Calculated properties

When gaseous [(LiCl)2]⁺ (doublet, cation of: lithium chloride dimer) is calculated with ωB97X-D3(BJ), the Li–Li distance is 3.779 Å and the shortest Li–Cl distance is 2.299 Å.
When gaseous [(LiBr)2]⁺ (doublet, cation of: lithium bromide dimer) is calculated with ωB97X-D3(BJ), the Li–Li distance is 3.778 Å and the shortest Li–Br distance is 2.438 Å.